At the r2SCAN+rVV10 level, the reaction Ge-H* + Ge2H6 → Ge-GeH3* + GeH4 on H-passivated Ge(100)-2×1 with each dimer atom bonded to one H (1.28 nm² cell) shows a length of the new Ge-Ge bond in the product of 2.42 Å.